Calculations on SnPt4SSe9 (P3m1) with r²SCAN+rVV10 yield a formation energy of -0.46 eV/atom. With HSE, we obtain for Sn₃Te₄ (C2/m) a formation energy of -0.22 eV/atom. Calculations on Li₂YbGdF₈ (I4̄) with SevenNet-0 (machine-learned potential) yield a bulk modulus of 73 GPa. Calculations on Mg2SiS4 (P-3m1) with DD-RSH-CAM yield a calculated smallest direct gap of 3.889 eV.